Simulation summary

| compound | case | functional | remark | stable charge state for E_F from E_V to E_C in Si0.75Ge0.25 [e] |
|---|---|---|---|---|
| an O vacancy near the interface of SiO2 on Si0.75Ge0.25(110) strained to Si | 0.7 Å into the amorphous SiO2 from interface 1, at a site bonded to 2 Si | HISS | one site in one model; shallow levels aren't counted | 0.00 |